When TiSiC2 (R3m) is calculated with GGA-PBEsol, the elastic constant C33 is 372.1 GPa, the elastic constant C44 is 23.99 GPa and the Poisson's ratio (Hill average) is 0.347.
We ran HSE on platinum gold silicide (Pt3AuSi6) (R-3m) and found that its density of states within about 0.2 eV of the Fermi level is 0.144 states/eV per atom.
When intermetallic Sr4AuIn3 (Pmm2) is calculated with r2SCAN+rVV10, the formation energy is -0.58 eV/atom.
We ran r²SCAN on gallium aluminum arsenide (GaAlAs2) (P-4m2) and found that its hole mass (harmonic mean over directions) is 0.197 m_e.